First-principles data

## MgCdSi₂As₄ (I4̄)
DFT (PBEsol) results
remark: doubtful
mean clamped-ion dielectric constant: 11.90
zero-frequency electronic refractive index (directional average): 3.450

## Fe4Ga4SiGe (C2/m)
SevenNet-0 (machine-learned potential) results
remark: not the ground state
polycrystalline shear wave velocity: 1.904 km s⁻¹
Debye temperature derived from elastic moduli: 266.3 K

## YScInAl (P4mm)
hybrid DFT (HSE06) results
elastic constant C13: 62.02 GPa
elastic constant C33: 80.96 GPa
elastic constant C44: 64.81 GPa
νH: 0.298

## Al₄GeO₈ (C2/m), +2% uniaxial deformation along [100], cell otherwise fixed
DFT (r2SCAN) results
calculated minimum direct band gap: 4.719 eV

## Au3NbTe4 (P-43m)
DFT (r2SCAN) results
cell volume per atom: 30.9 A^3/atom

## LaYGaAl (F4̄3m)
OFR2 results
density of states N(E) averaged over approximately EF ± 0.2 eV: 0.404 states/eV per atom
Fermi-surface average of vF: 5.005 10⁵ m/s

## zirconium(IV) telluride (P6₃mc), same cell size and shape as TiTe₂
rVV10+SOC results
density of states N(E) averaged over approximately EF ± 0.2 eV: 0.406 states/eV per atom

## CsTiO₆I (P312), -3% equibiaxial strain in (0001), other strain components zero
MACE-MPA-0+D3(BJ) (machine-learned potential) results
strain energy: 20.25 meV/atom
mean in-plane stress (negative in compression): -6.508 GPa

## MgCd₃S₂Se₂ (Pm)
DFT (PBEsol) results
formation energy per atom: -0.77 eV atom⁻¹

## Mo₂GaC (R3m)
LDA (VWN) results
density of states N(E) averaged over approximately EF ± 0.2 eV: 0.542 states/eV per atom
Fermi-surface average of vF: 4.416 10⁵ m/s

## TaTi₄C₅ (I4/m)
DFT (r2SCAN) results
room-temperature resistivity: 14.0 μΩ·cm

## CaMnF₆ (R3̄), +0.5% isotropic strain within the (0001) plane
PBEsol+DMFT results
maximum long-time d-shell magnetic moment in the paramagnetic phase: 2.942 μB
maximum instantaneous local moment of a d shell: 3.092 μB

## Pb₃SeTe₂ (P3̄m1)
DFT (r2SCAN) results
lowest zone-centre optic mode frequency (negative when imaginary): 18.05 1/cm

## ordered Ba₀.₅Ca₀.₅O (P4/mmm)
vdW-DF-cx results
remark: without LO-TO splitting
top zone-centre optical mode: 354 1/cm

## TiMo₃Se₂Te₆ (P3m1), -1% uniaxial strain parallel to [11̄00]
mBEEF results
density of states N(E) averaged over approximately EF ± 0.4 eV: 0.251 states/eV per atom

## Mg₂Pt₄Ag₂B (I4/mmm)
DFT (r2SCAN) results
volumetric mass density: 12.77 g cm⁻³
mean distance to the closest neighbouring atom: 2.272 angstrom
lattice constant a: 5.718 angstrom
c lattice constant: 8.397 angstrom
mean distance between the Ag site and its first-shell neighbors: 2.233 angstrom